Task: estimate the PBEsol result for Cu₂ZnGeTe₄ (I4̄) (uniaxial [100] strain of +2%, laterally clamped).
Answer: theoretical energy gap 0.00 eV